Simulation summary

compound; system; theory; lowering of the step energy by relaxation (per period) [meV]; number of missing neighbours per period (within 3.13 Å, beyond the terraces'); step period [Å]; step height [Å]
MoSi2 (molybdenum silicide); step running along the [1-10] direction on the (110) facet, single-layer step on vicinal C11b (3 3 -2), unreconstructed, L_terrace = 11.7 Å, PBEsol third-lowest-energy termination at midpoint chemical potentials, least-coordinated Mo with CN 5, deficit of 1 Si atom per step period relative to stoichiometry; DFT (PBEsol); 202; 4; 4.51; 2.26